Computed values

Crystal	Symmetry	System	Functional	Remark	Result
a 3-atom Ru cluster on Si(110), with one H on each top Si atom	-	lowest form found, including any reaction with the surface	DFT-PBEsol	the same calculation in r2SCAN+rVV10 missed its lab check; it reacts with the surface, and a lower structure may well be missing	Eb = [n E_adatom/slab − E_cluster/slab − (n − 1) E_slab]/n 0.68 eV; ΔE per atom relative to bulk metal 0.98 eV; binding energy per atom relative to free atoms (positive = bound) 6.79 eV
unpassivated clean GaAs(110) surface	-	reaction Bi (adatom) + As (top layer) → Bi (top layer) + As (adatom) (an adatom's exchange into the top layer), surface supercell of 1.35 nm²	transition-state theory on RPBE//r2SCAN+rVV10	not checked against measurements; a lower path may exist	base-10 logarithm of the barrier-crossing rate constant in s⁻¹ at 400 °C 1.9; base-10 logarithm of the barrier-crossing rate constant in s⁻¹ at 550 °C 3.8; base-10 logarithm of the barrier-crossing rate constant in s⁻¹ at 700 °C 5.2
adsorbate-free CoSi2(111) cut to expose an intact Si-Co-Si sandwich layer	-	Xe atom (no bond to the surface) of reacted XeF2 (split into Xe (with no bond to the surface) and 2 × F (on Si)), surface concentration Γ = 0.91 nm⁻²	RPBE ΔSCF on r2SCAN+rVV10 geometries	not checked against measurements; other products may be lower	Xe 3d5/2 CLS relative to Xe coordinated to 2 F in an isolated XeF2 molecule, with the pre-adsorption surface work function added -4.59 eV
SnIrZr	P-62m, no. 189	r2SCAN-optimized geometry	r2SCAN + spin-orbit coupling + Boltzmann transport with a constant mean free path	the same calculation in r2SCAN missed its lab check; so anisotropic that a polycrystal's value can lie far from the mean; numerically unsure, as it hardly conducts in one direction	ordinary RH at 295 K (H ∥ a, low-field limit, negative if electron-like) 16.5 ×10⁻¹⁰ m³/C; ordinary Hall coefficient R0 in the low-field limit (T = 295 K, H ∥ c, negative for electrons) 217 ×10⁻¹⁰ m³/C; orientationally averaged weak-field ordinary Hall coefficient at 295 K 83.3 ×10⁻¹⁰ m³/C
InGaZnO4 in the amorphous phase	-	Ga atom (bonded to 4 O; 2.82 Å from the defect) at an O vacancy holding one H (charge -1; as H on metal; the missing O was bonded to 1 In, 1 Ga and 2 Zn; nearest metals Ga at 1.7 Å, Zn at 2.0 Å, Zn at 2.4 Å, In at 3.1 Å and Ga at 3.2 Å)	DFT-r2SCAN	such values missed their lab check; a learned potential made the glass; it may ionize in a larger cell; metals trap two of the electrons, and in HSE06 such forms are almost never as stable as charge +1	⁷¹Ga QCC (C_Q) -16.8 MHz; EFG asymmetry parameter η 0.56
BN	F-43m	C on N's site, charge -1, no free-carrier scattering, 1e20 defects/cm³	PBEsol (partly with r2SCAN force constants) + T-matrix and Boltzmann transport	the same calculation in r2SCAN missed its lab check on dopants that give free carriers; the defect's scattering is probably a little low	phonon thermal conductivity at room temperature with mean free paths limited to 20 nm by boundary scattering 68.8 W/mK; phonon thermal conductivity at room temperature with mean free paths limited to 100 nm by boundary scattering 221 W/mK; phonon thermal conductivity at room temperature with mean free paths limited to 1000 nm by boundary scattering 553 W/mK
unsupported w-ZnO(10-10) film (P6_3mc, 6 cation layers)	-	2×1 lateral cell, bare surfaces	one-shot HSE06 on r2SCAN+rVV10 orbitals and geometries	not checked against measurements; the k-mesh can miss a band edge	ionisation potential averaged over the two faces 7.00 eV; electron affinity averaged over both surfaces 4.54 eV; theoretical E_gap (counting any surface states) 2.5 eV
freestanding (10-10)-oriented α-Al2O3 (corundum structure, R-3c) film 4 cation layers thick	-	indices based on a 4.8 × 4.8 × 13.0 Å unit cell, bare surfaces	r2SCAN+rVV10	not checked against measurements; the film left that phase as it relaxed, and what it became depends on the search	surface excess stress per side of the slab, parallel to the 4.75 Å cell axis (negative if compressive) 1.15 N/m; half the slab's total excess 2D stress perpendicular to the 4.75 Å lattice vector (tensile positive) 7.82 N/m; magnitude of the excess shear force per unit length per face along the 4.75 Å cell edge 0.00 N/m
substrate-free ZrO2 film 8 cation layers thick, cut parallel to the (112) plane of the tetragonal P42/nmc crystal	-	Miller indices referred to a 3.6 × 3.6 × 5.2 Å cell, under +1.5% biaxial strain, clean surfaces	r2SCAN+rVV10	not checked against measurements; it may have no barrier to the lower form; only metastable	effective CN in cation plane 1, numbered from the surface inward and averaged over both faces 4.7; effective CN in cation plane 2, numbered from the surface inward and averaged over both faces 5.8; effective CN in cation plane 3, numbered from the surface inward and averaged over both faces 6.7; effective CN in cation plane 4, numbered from the surface inward and averaged over both faces 6.4
IrAl	Pm-3m	free-standing 0.44 nm diameter [111] nanowire, 6 atoms per repeat, as Al3Ir3	DFT-r2SCAN	magnetic here, unlike the bulk, perhaps spuriously	maximum atomic magnetic moment 0.43 μ_B; min. on-site moment μ_min (negative if antiparallel to μ_max) -0.01 μ_B; sum of local magnetic moments per 6-atom cell 1.26 μ_B
porous OSG low-k dielectric (SiCOH) with Si:CH3 = 3:2 (represented by Si27C18O45H54)	-	one Ne atom, single-cell bottleneck, center-to-nearest-atom distance 2.93 Å in the pristine glass, closest approach 2.93 Å between Ne and H	transition-state theory on r2SCAN+rVV10	not checked against measurements; the glass is a bond-switching model; may be far too high, as there is hardly a barrier; what the saddle joins is unconfirmed; a lower path may be missing; uncertain by an order of magnitude or more; a real film may be far more permeable	decadic logarithm of the gas permeability coefficient in mol·m⁻¹·s⁻¹·Pa⁻¹ for that cell at infinite dilution and 25 °C -11.6; decadic logarithm of the gas permeability coefficient in mol·m⁻¹·s⁻¹·Pa⁻¹ for that cell at infinite dilution and 200 °C -11.8; decadic logarithm of the gas permeability coefficient in mol·m⁻¹·s⁻¹·Pa⁻¹ for that cell at infinite dilution and 400 °C -11.9
a-InGaZnO (In:Ga:Zn = 1:4:1)	-	O atom (bonded to 2 In and 2 Ga at 1.92 to 2.15 Å), undefected host, quenched structure no. 1	r2SCAN with semicore states	such values missed their lab check; a learned potential made the glass	¹⁷O NMR quadrupolar coupling parameter C_Q 2.33 MHz
InSb	-	zirconium-for-indium substitution (ZrIn), Δμi = 0 for all elements, relative to the elemental phases	r2SCAN+rVV10 with HSE06 band edges	an unsure finite-size correction; not checked against measurements	formation energy with the Fermi level at midgap 0.40 eV; favored charge state for the Fermi level at the gap center 1 e
reaction of B(OH)2(NHBH2) with H3PO4 in aqueous solution to form BH2(NH2) and P(O)(OH)2(OB(OH)2)	-	pure water as a continuum only, non-dissociated solutes at 1 mol/L	ωB97M-V/SMD//B3LYP-D4	checked against only a few measurements	change in Gibbs energy on reaction at 25 °C -28.8 kJ/mol; electronic energy of reaction -31.6 kJ/mol
W_4 adsorbed on NH-for-N substituted TiN(111) (the next N layer fully replaced by NH)	-	adsorption only, no surface reaction	DFT-PBEsol	the same calculation in r2SCAN+rVV10 missed its lab check; a larger cell may hold a lower, longer shape; rests on an intact structure that is metastable against reacting with the surface; an idealized termination	energy of the heaped or upright form less the flat-lying form -4.98 eV
hcp Ru(0001) on both sides of 45.6 O atoms per nm²	-	listed in order from bottom to top, close-packed rows aligned in plane	DFT-PBEsol	the same calculation in r2SCAN missed its lab check; an idealized interface; the parted faces rebuild; a lower structure may exist	minimum work of separation 0.51 J/m^2
bare AlN(10-10)	-	surface Al atom (bonded to 3 N, and to C of the adsorbate; 0.1 Å above the adsorbate-free surface's top heavy atom) beside intact adsorbed C2H4, coverage 1.08 per nm²	PBEsol ΔSCF on r2SCAN+rVV10 geometries	its lab check passed, but had no case like this; its calibration, in a metal, may not carry over	aluminum 2p3/2 ionisation energy referred to the adsorbate-free surface's vacuum level after calibration against a single measured line 77.55 eV
hydroxylated anatase TiO2(001), with 4.7 terminal OH per nm²	-	etch step *Ti + *OH + HF(g) + HF(g) → *Ti-F + HF(g) + H2O(g) (HF turning OH into H2O, with a second HF as the proton's relay), cell area 1.28 nm²	RPBE//r2SCAN+rVV10	not checked against measurements; other bonds change too	transition-state energy relative to the adsorbed products 0.19 eV; overall energy barrier, desorption included (largest energy rise from any state to any later state) 0.80 eV
amorphous In-Ga-Zn oxide (In:Ga:Zn = 1:2:1)	-	O atom (neighbours Ga at 1.82 Å (which has 4 O), In at 2.06 Å (4 O), In at 2.24 Å (5 O); 3.21 Å from the defect) at an O vacancy (charge +2; the missing O was bonded to 2 Ga and 1 Zn; nearest metals Zn at 2.1 Å, Ga at 2.7 Å, Ga at 2.9 Å, Ga at 3.3 Å and Ga at 3.3 Å)	LAK on r2SCAN geometries	such values missed their lab check; a learned potential made the glass; includes a lasting rearrangement of the glass; the sign means little, as η is near 1	¹⁷O NMR quadrupolar coupling parameter C_Q 4.45 MHz; EFG asymmetry parameter η 0.93
adsorbed AlHCl2 on W(110)	-	-	optB88-vdW//rev-vdW-DF2	the same calculation in rev-vdW-DF2 missed its lab check on binding energies	free energy of adsorption with harmonic vibrational contributions at 200 °C and 10 Pa -1.58 eV; free energy of adsorption with harmonic vibrational contributions at 300 °C and 10 Pa -1.32 eV; free energy of adsorption with harmonic vibrational contributions at 400 °C and 10 Pa -1.07 eV
a-InGaZnO (In:Ga:Zn = 2:1:1)	-	In atom (bonded to 5 O; 3.76 Å from the defect) at an O vacancy holding two H (charge 0; as two H on metals; the missing O was bonded to 1 In, 1 Ga and 2 Zn; nearest metals In at 1.9 Å, Ga at 2.0 Å, Zn at 2.1 Å, Zn at 2.2 Å and Zn at 3.6 Å)	DFT-r2SCAN	such values missed their lab check, which had only other elements; a learned potential made the glass	quadrupole coupling constant C_Q of ¹¹⁵In 227 MHz; EFG asymmetry parameter η 0.76
reaction TaCp(CO)3* → Ta(CO)3* + (Cp)* on Si-terminated TaSi2(10-12)	-	-	harmonic transition-state theory on rev-vdW-DF2	this method missed its lab check on barriers; the surface itself rearranges; the barrier may be far too high, as the path may not begin at the reactant's lowest pose; no saddle was found on the path	log10(kf/s⁻¹) at 200 °C -2.0; log10(kf/s⁻¹) at 300 °C 0.9; log10(kf/s⁻¹) at 400 °C 3.0; log10 of the reverse reaction rate per site in s⁻¹ at unit coverages and 300 °C 3.3
borophosphosilicate glass with three B and two P to 14 Si (modelled as Si28B6P4O75)	-	one Cl2 molecule, at one cell's bottleneck, in a ring of 6 Si, 1 B, 1 P and 8 O atoms, centred 1.83 Å from the nearest atom of the undisturbed glass, closest contact Cl to O 2.69 Å	transition-state theory on r2SCAN+rVV10	not checked against measurements; the glass is a bond-switching model; a lower path may be missing; uncertain by an order of magnitude or more; a real film may be far more permeable	decadic logarithm of the gas permeability coefficient in mol·m⁻¹·s⁻¹·Pa⁻¹ for that cell at infinite dilution and 200 °C -31.8; decadic logarithm of the gas permeability coefficient in mol·m⁻¹·s⁻¹·Pa⁻¹ for that cell at infinite dilution and 400 °C -27.1; decadic logarithm of the gas permeability coefficient in mol·m⁻¹·s⁻¹·Pa⁻¹ for that cell at infinite dilution and 900 °C -22.2
the gas-phase reaction Li(Me-amd) → Li + Me-amd	-	Me-amd: N,N'-dimethylacetamidinato	a collision-limit estimate on r2SCAN-D4//PBE0-D3(BJ)	not checked against measurements	common logarithm of an upper bound on the high-pressure-limit rate constant in s⁻¹ at 200 °C -21.4; common logarithm of an upper bound on the high-pressure-limit rate constant in s⁻¹ at 300 °C -14.7; common logarithm of an upper bound on the high-pressure-limit rate constant in s⁻¹ at 400 °C -10.1
bare C54-TiSi2(001)	-	reaction Ru(acac)2(CO)2 → Ru(acac)2(CO)* + CO* (with further changes of bonds; Ru(acac)2(CO)2 = bis(acetylacetonato)dicarbonylruthenium), 1.57 nm² cell	optB88-vdW//r2SCAN+rVV10	not checked against measurements; other bonds change too; the slab has a lower form	energy of the adsorbed products relative to the separated reactants -3.11 eV
hydroxylated monoclinic HfO2(-111), with 2.3 terminal OH and 2.3 bridging OH per nm²	-	band of the bend of OH bonded to two Hf (mixed with the Hf-O stretch of OH bonded to two Hf; the 2nd highest in wavenumber of 3 such; one mode per cell) at the reacting site before the step O-HfCl3* + H2O → O-HfCl2(OH)* + HCl (earlier: HfCl4 binds at O-H and loses Cl as HCl), 1.3 nm² cell	DFT-PBEsol	such values missed their lab check in r2SCAN+rVV10; less sure, as it couples to atoms that were held	harmonic frequency 597 1/cm
Cu at the Rh(111)/TiN(111) coincidence interface with Ti-terminated TiN	-	substituting at the most open Rh lattice site, areal density one solute per 1.00 nm², 16:13 cell matching, rotation angle 13.9°, TiN in-plane strains of -0.4% and -0.4%	DFT-r2SCAN	not checked against measurements; an idealized interface, with no sites tried inside the TiN	ΔE_seg (bulk Rh substitutional reference, negative = exothermic segregation) 0.13 eV
wurtzite GaN with Mg on 4.17% of the cation sites and Sn on 4.17% of the cation sites	-	stress-free, one quasi-random Ga44Mg2Sn2N48 cell	r2SCAN+rVV10	-	volume/cation 23.00 Å³; axial ratio c/a 1.626; u_avg (wurtzite internal parameter) 0.3772
single-layer MoS2 encapsulated by one WS2 layer on each side in an AbA CaC AbA sequence	-	site letters run upward, cations lowercase and anions uppercase, layers constrained to equal in-plane lattice constants	HSE06 on r2SCAN+rVV10 geometries	not checked against measurements	share of the CBM partial charge density in layer 2 from the bottom 100 %; share of the CBM partial charge density in layer 3 from the bottom 0.00 %
polar orthorhombic Hf0.5Zr0.5O2 whose cation sites are 6.25% La and 3.12% Ti, with 1.56% of the O sites vacant to compensate	-	zero stress, one Zr15Hf14La2TiO63 special quasirandom structure (SQS)	DFT-PBEsol	not checked against measurements	a 5.260 Å; b lattice parameter 5.057 Å; cell length c 5.095 Å
Mn(C3H4N2)(OH)(H2O)4⁺ (aq)	-	octahedral, sextet, ligand bound by 1 ring N, protonated at ring N; ligand, in any protonation state: imidazole	B3LYP-D4/C-PCM with 12 explicit outer waters	-	dav(Mn–N_ring) 2.213 Å; ⟨r(Mn–OOH)⟩ 2.123 Å; average manganese–water bond length 2.281 Å; nHB donated to outer-shell waters 8; count of accepted hydrogen bonds from outer-sphere water 5
gas-phase dissociative ionization e⁻ + Htfac → CF3C(OH)CHCO⁺ + CH3 + 2 e⁻	-	parent molecule: trifluoroacetylacetone (enol)	r2SCAN-D4//ωB97X-D3(BJ)	-	thermodynamic threshold (T = 0 K) 10.54 eV